| crystal | symmetry | case | theory | remark | result | expt. |
|---|---|---|---|---|---|---|
| a 3-layer stack of WSe2 in AbA CaC AbA stacking | - | sites lettered from the bottom, anions in capitals, doped by two symmetric gates, carriers at 300 K, atoms held fixed, steps are vacuum above minus below, each extrapolated to the plane midway between the outermost atoms | LDA | the same calculation in r2SCAN+rVV10 missed its lab check | electrostatic potential jump at a sheet hole density of 3×10¹³ cm⁻² 0.0 mV; electrostatic potential jump at a sheet hole density of 1×10¹³ cm⁻² 0.0 mV; electrostatic potential jump at a sheet hole density of 0.3×10¹³ cm⁻² 0.0 mV; Δφ at zero carrier concentration 0.0 mV; electrostatic potential step at ne = 0.3×10¹³ cm⁻² 0.0 mV; electrostatic potential step at ne = 1×10¹³ cm⁻² 0.0 mV | - |
| Sr₂TiO₄ member of the Ruddlesden-Popper homologous series | - | (001) film clamped to the lattice of SrMoO3, space group Fmm2, the ideal Ruddlesden-Popper cell's axes a ≤ b, single domain at 0 K and fixed strain | r²SCAN+rVV10 with PBEsol's Born charges and ε∞ | this method missed its lab check; functionals disagree on how polar it is; the cell is polar, so this may be a frozen ferroelectric's response | secant permittivity along the film normal between ±1 MV/cm 17.1; out-of-plane induced polarization at 1 MV/cm 1.42 μC cm⁻²; ESD (1 MV/cm, field normal to film) 0.72 J/cm³ | - |
| reaction 20 CoSi2(s) + Co(iPr-amd)2(g) → Si3N4(s) + 21 CoSi(s) + 16 SiC(s) + 17 H2(g) | - | iPr-amd: N,N'-diisopropylacetamidinate | RPBE//rev-vdW-DF2 | this method missed its lab check, putting depositions too far uphill | ΔEel for the reaction -4.65 eV; ΔrG at 200 °C, pi = 1 bar for every gas -15.94 eV; ΔrG at 300 °C, pi = 1 bar for every gas -17.53 eV; ΔrG at 400 °C, pi = 1 bar for every gas -19.12 eV | - |
| two-atom system of uncharged W and Re in free space | - | lowest electronic state found | scalar-relativistic r²SCAN | - | energy gap between the two lowest electronic configurations found at 1 Å 0.32 eV; energy gap between the two lowest electronic configurations found at 1.1 Å 0.22 eV; energy gap between the two lowest electronic configurations found at 1.2 Å 0.04 eV; energy gap between the two lowest electronic configurations found at 1.3 Å 0.37 eV; energy gap between the two lowest electronic configurations found at 1.4 Å 0.67 eV; energy gap between the two lowest electronic configurations found at 1.5 Å 0.97 eV | - |
| bare TiN(100) slab | - | reaction OctSH → C8H17S* + H* (by S-H scission, with the H going to the surface's N; OctSH = 1-octanethiol), 1.78 nm² cell, gas at 10 Pa | transition-state theory on r²SCAN+rVV10 | this method missed its lab check on sticking probabilities; the product can fall back, so it assumes a further step that takes 1 s | lg(r_net / s⁻¹) per site, competing pathways excluded, T = 150 °C 0.4; lg(r_net / s⁻¹) per site, competing pathways excluded, T = 250 °C -1.1; lg(r_net / s⁻¹) per site, competing pathways excluded, T = 350 °C -3.5; lg(r_net / s⁻¹) per site, competing pathways excluded, T = 450 °C -5.2 | - |
| 6-atom Pd cluster on hydroxylated α-Al₂O₃(0001), with 15.3 bridging OH per nm² | - | lowest form found, unreacted with the surface | HSE06+D3(BJ)//r²SCAN+rVV10 | the same calculation in r2SCAN+rVV10 missed its lab check | per-atom atomisation energy of the adsorbed cluster into gas-phase atoms, leaving the clean slab 1.99 eV; E_4 + E_2 − EN (adsorbed clusters, N the total number of atoms) 2.07 eV | - |
| hydrolysis of the Ge–H bond of GeH₃-H in water | - | 3 further explicit waters, in pure water, direct path with no adduct | PBE0-D3(BJ)/SMD//B3LYP-D4 | this method missed its lab check | complexation free energy at 25 °C (reactant complex minus separated reactants) 17.0 kJ/mol; transition-state Gibbs energy with respect to the separated reactants at 25 °C (Ge-O bond forming, Ge-H bond breaking, 4 hydrogen transfers) 175.0 kJ/mol; product-complex free energy at 25 °C, referenced to the free reactants 20.7 kJ/mol | - |
| a Si dangling bond (backed by three C) near the interface of Al2O3 on 4H-SiC(0001) | - | 0.8 Å into the 4H-SiC from interface 1, the Si face, (0001), of 4H-SiC against Al2O3, total charge 0, reaction: Si• + H2O → Si-OH + H | r²SCAN+rVV10 | one path at one site in one model; an end point may not be fully relaxed; the path dips below its end; not checked against measurements | FS energy referenced to the separated reactants, neutral dangling bond and gas-phase H₂O -0.92 eV | - |
| Al–acac bond cleavage (Al(acac)* → Al* + acac*) on the Ru(0001) facet | - | acac: acetylacetonate | rev-vdW-DF2 | this method missed its lab check; DFT didn't follow the whole path | forward barrier Ea,fwd, referenced to the adsorbed reactant 1.19 eV | - |
| aqueous HF + Zr(OH)₃(OHf(OH)₃) reaction that gives HfF(OH)₃ + Zr(OH)₄ | - | undissociated molecules at 1 mol/L in pure water, no explicit solvent | PBE0-D3(BJ)/SMD//B3LYP-D4 | checked against only a few measurements; the continuum hydrates HF too weakly | free-energy change ΔG from reactants to products at 25 °C -48.1 kJ/mol | - |
| RuSi | Pm-3m | Co on Ru's site | PBEsol | it's magnetic in only some functionals | Co defect site moment along the supercell's total magnetic moment 0.00 μ_B | - |
| amorphous indium gallium zinc oxide (In:Ga:Zn = 3:2:1 in atomic ratio) with interstitial hydrogen | - | mean over sites | r2SCAN | a learned potential made the glass; probably too shallow; leaves out levels buried in the valence band, so may be too shallow | Kohn-Sham eigenvalue of the occupied H state minus E_CBM (q = -1) -1.05 eV | - |
| anatase titanium(IV) oxide | - | substitutional Li on the Ti site (Li_Ti) | r2SCAN | the spin is unsure | number of unpaired electrons per defect of charge +2 3; number of unpaired electrons per defect of charge +1 2; number of unpaired electrons per defect of charge 0 1; number of unpaired electrons per defect of charge -1 0.0; number of unpaired electrons per defect of charge -3 0.0 | - |
| wz-GaN:Ca,Ta with 33.3% Ca and 16.7% Ta as percentages of all cation sites | - | stress-free, one quasi-random Ga24Ca16Ta8N48 cell, single domain | r2SCAN | not checked against measurements; functionals disagree widely | piezoelectric tensor component e33 0.75 C/m2 | - |
| CsCl-type ruthenium monoaluminide | - | - | r²SCAN+rVV10//rev-vdW-DF2 | - | E_f -0.7 eV/atom | formation enthalpy -120 kJ/mol |
| non-crystalline In₂O₃ | - | O atom (bonded to 3 In; to 4 In without the defect; 2.42 Å from the defect) at an O vacancy holding two H (charge 0; as two H on metals; the missing O was bonded to 4 In; nearest metals In at 1.8 Å, In at 2.4 Å, In at 2.5 Å, In at 3.1 Å and In at 3.7 Å) | r2SCAN | not checked against measurements; a learned potential made the glass; with the core hole its sign may differ | initial-state ΔBE(O 1s) vs. the O mean in the defect-free film -0.25 eV; O 1s BE shift (initial state only, same atom, defective minus pristine) -0.39 eV | - |
| the reaction BH3* → BH2* + H* on Mo(110) | - | - | rev-vdW-DF2 | this method missed its lab check | forward barrier Ea,fwd, referenced to the adsorbed reactant 0.40 eV; saddle-point energy with respect to the gaseous reactant -2.57 eV | - |
| zincblende Ge₀.₅Si₀.₅ | - | substitutional Al on the Ge site (Al_Ge), with the pure elements as reservoirs | r²SCAN with HSE06 band edges | not checked against measurements | ΔHf (EF = E_VBM + Eg/2) 0.51 eV; stable charge state q at midgap EF -1 e | - |
| vapor-phase ligand metathesis of RhCl(CO)₂ with Al(CH₃)₃ giving Rh(CH₃)(CO)₂ and Al(CH₃)₂Cl | - | - | CCSD(T)//ωB97X-D3(BJ) | not checked against measurements | heat of reaction ΔH at 298 K -34.7 kJ/mol | - |
| SiI₃CH₃(a) → CH₃(a) + SiI₃(a) on the copper (111) surface | - | - | optB88-vdW//rev-vdW-DF2 | not checked against measurements | reaction energy relative to isolated adsorbed species, without coadsorbate interactions 0.03 eV | - |
| wurtzite GaN | P63mc | Sc on Ga's site | r2SCAN | - | net atomic charge of Sc from Bader analysis, defect charge state 0 1.89 e | - |
| an N dangling bond (backed by two Si) near the interface of Si3N4 on Si(001) | - | 3.3 Å into the amorphous Si3N4 from interface 1, total charge 0, reaction: N-H + H′2 → N-H′ + HH′ | r2SCAN | one path at one site in one model; not checked against measurements | Ea (forward) 2.91 eV; Ea,rev 3.20 eV; reaction energy, ΔE -0.29 eV | - |
| the aqueous cleavage of the Si-O bond of SiF3-OSi(OH)3 (a cluster model of SiO2) by HF with HCl | - | 3 further explicit waters, etchant at 1 mol/L, its parts already together, associative path | ωB97M-V/SMD//B3LYP-D4 | this method missed its lab check | complexation free energy at 25 °C (reactant complex minus separated reactants) 11.7 kJ/mol; G_rel of the Si–F bond-forming, H-transfer transition state TS1 (25 °C, zero at separated reactants) 26.2 kJ/mol; Gibbs free energy of the first intermediate (adduct) relative to the separated reactants at 25 °C 5.9 kJ/mol; G(TS2) − G(separated reactants) for the Si–O bond-forming and H-transfer step at 25 °C 27.9 kJ/mol; G_rel of intermediate 2 (adduct, 25 °C, reference: reactants at infinite separation) 22.0 kJ/mol; Gibbs free energy change for forming the third intermediate (adduct) from the isolated reactants at 25 °C 12.2 kJ/mol | - |
| β-Ga2O3 (C2/m) with Ce on 8.33% of the Ga sites (3.2×10²¹ cm⁻³) | - | periodic array of neutral dopants, site beside 6 O, at the undoped r2SCAN lattice, no spin-orbit coupling | r2SCAN | not checked against measurements; dopant states pin the Fermi level, so the carrier count is an estimate | fraction of the conduction band edge state on cerium 2.0 %; energy of the minority-spin conduction band edge relative to the majority-spin edge 0.015 eV | - |